Simulation summary

H-terminated Ge(110) (one H per surface Ge atom), etch step (*Ge)GeF3 → *GeF + GeF2(g) (GeF2 leaving; once the site has reacted with 2 HF), 1.36 nm² supercell | r²SCAN+rVV10 (remark: may include the relief of strain in an etched pit) | zero-point correction to the reaction energy (to the separated products) -0.06 eV